Simulation summary

Calculations on Ba₃Cu₆Ge₂Si (space group C2/c) with DFT (PBEsol) yield a ΔHf of -0.27 eV atom⁻¹.
With r²SCAN+rVV10, we obtain for TiNi5 (space group C2/m) (remark: doubtful: it includes the strain energy of another functional's geometry) a ΔHf of -0.25 eV atom⁻¹.